Compound; Space group; Method; Absorption of a small sphere in water (400 to 700 nm) [μm²/μm³]; Absorption of a small sphere in water (700 to 1350 nm) [μm²/μm³]
Tl3AgBa2; Cm; r²SCAN; 17; 4.6